Computed values

formula, space group, method, result
Ba1 O8 Tc2, "C2/m, monoclinic", hybrid DFT (HSE06), calculated least direct gap 4.72 eV; calculated band gap with spin-orbit coupling 4.58 eV
Cl6 In1 Tl1 Zn1, "P312, trigonal", hybrid DFT (HSE06), calculated least direct gap 4.29 eV; calculated band gap with spin-orbit coupling 4.10 eV; calculated least direct gap with spin-orbit coupling 4.14 eV
C13H13NO2, "P21, monoclinic", r2SCAN+rVV10, calculated least direct gap 3.00 eV
I6 K1 Na2 Np1, "R3, rhombohedral", hybrid DFT (HSE06), calculated least direct gap 3.62 eV